- Ti5Mo5Ge3Si3 in Cm: HSE12s density of states N(E) averaged over approximately EF ± 0.4 eV 0.406 states/eV per atom
- orthorhombic Ge₂NbSiTi₃Zr₂ in Amm2: LDA density of states N(E) averaged over approximately EF ± 0.4 eV 0.534 states/eV per atom
- AgCu8In3 in Cm, neutral In vacancy (next to 3 Ag, 12 Cu and 1 In), 36-atom cell: HSE06 density of states N(E) averaged over approximately EF ± 0.4 eV 0.294 states/eV per atom
- monoclinic Ge₃Si₂Sn₃ in Pm: BLYP density of states N(E) averaged over approximately EF ± 0.4 eV 0.069 states/eV per atom